| crystal | symmetry | case | functional | remark | ΔHf [eV atom⁻¹] |
|---|---|---|---|---|---|
| AsW | P4/nmm, No. 129 | - | r2SCAN | - | 0.15 |
| InSbSeTe2 | R-3m, No. 166 | ordered R-3m structure with 0% unlike-atom pairs | SOGGA11 | doubtful: it includes the strain energy of another functional's geometry | -0.20 |
| NbNi2 | Fd-3m | - | revTPSS | doubtful: it includes the strain energy of another functional's geometry | -0.19 |
| NaBiTi2O6 (bismuth sodium titanate) | P4mm, No. 99 | - | r2SCAN | - | -2.64 |
| Al3B4N5As2 | Imm2 | - | PBEsol | - | -0.59 |
| Nb5In2Sn | I4/mmm | - | OFR2 | doubtful: it includes the strain energy of another functional's geometry | -0.07 |
| C12H10Br2ZnN2O4 | P-1, No. 2 | - | rVV10 | - | -0.46 |
| CdPbS4Tl2 | P4/nbm, No. 125 | - | r2SCAN | - | -0.43 |
| Pt2S6SeTeV2 | P1, No. 1 | - | LDA | doubtful: it includes the strain energy of another functional's geometry | -0.73 |
| Cu3In2 | C2/m, No. 12 | - | PBEsol | - | 0.06 |
| HgSSe4Zn4 | R3m, No. 160 | - | PBEsol | - | -0.57 |
| BiLaO6PbZr | R3, No. 146 | - | PBEsol | - | -2.44 |
| Co8Nb3Ti | P3m1, No. 156 | - | r2SCAN | doubtful: it includes the strain energy of another functional's geometry | -0.08 |
| AuBa2BrO2 | R-3m, No. 166 | - | PBEsol | - | -2.01 |
| Be4SeTe4Zn | Imm2, No. 44 | - | PBEsol | - | -0.41 |
| C22H25Br2NO2S2Pb | P-1, No. 2 | - | rVV10 | - | -0.11 |